Computed values

## amorphous InGaZnO4 (cooled at 3 K/ps), O atom (bonded to 1 In and 2 Zn; 2.98 Å from the defect) at interstitial H (charge +1; as a hydroxyl; nearest metals Ga at 2.4 Å, In at 2.6 Å, Zn at 2.7 Å, Zn at 2.7 Å and Ga at 2.9 Å)
HSE06 on r²SCAN geometries results
remark: such values missed their lab check; a learned potential made the glass; the sign means little, as η is near 1
¹⁷O NMR quadrupolar coupling parameter C_Q: -5.27 MHz